PET-OMat-S (machine-learned potential) gives HfTa3C4 in P4/mmm an elastic constant C44 of 153.9 GPa, a Poisson's ratio (Hill average) of 0.235, a longitudinal speed of sound in a polycrystal of 6.235 km/s, a transverse speed of sound in a polycrystal of 3.671 km/s and an elastic Debye temperature of 536.5 K.
PBEsol gives SnNi2Ag in Fm-3m an elastic constant C44 of 83.57 GPa and a Poisson's ratio (Hill average) of 0.400.